Simulation summary

r2SCAN+D3(BJ)-ATM run on InAl4AsSb4 (R3m), (11-20) surface, 8.7 Å film finished: VBM depth below vacuum = 5.13 eV